DFT results

Calculations on Zn substituting for In, with extra H, close to the interface of amorphous Al2O3 with bixbyite-type In2O3(001) (3.9 Å deep in bixbyite-phase In2O3, relative to interface 1) with HSE (remark: one site in one model; its depth differs with its charge; not checked against measurements) yield a binding energy (positive if bound) relative to interstitial H 7.3 Å into the bixbyite In2O3 (Fermi level at mid-gap of bixbyite In2O3) of 0.74 eV and a binding energy (positive if bound) relative to interstitial H 7.3 Å into the bixbyite In2O3 (Fermi level at the CBM of bixbyite In2O3) of 0.74 eV.